Within RPBE//r2SCAN+rVV10, the reaction HfH3* + F* + H2(g) → HfH4* + HF(g) at the added Hf atom (originally bonded to 6 F) on HfF₄(100) with a single HfF₄ unit added (cell area 1.52 nm²) (remark: not checked against measurements) is found to have a reaction energy ΔE for taking up the ligand of 0.41 eV.
The reaction Zr(HCOO)3* + F* + HCOOH(g) → Zr(HCOO)4* + HF(g) at a top Zr atom (originally bonded to 6 F; already out on the surface, 6.4 Å from its lattice site) on fluorinated (1̄11) facet of m-ZrO₂ carrying 18.0 F per square nanometre (1.33 nm² supercell with the surface rebuilt) was studied in rev-vdW-DF2//r2SCAN+rVV10 (remark: not checked against measurements; includes a rearrangement of the surface; the last uptake includes an O atom's return to its site; the surface has many rebuilt forms, and lower ones may exist; the surface is metastable, as it has a lower form), where its reaction energy ΔE for taking up the ligand equals -0.19 eV.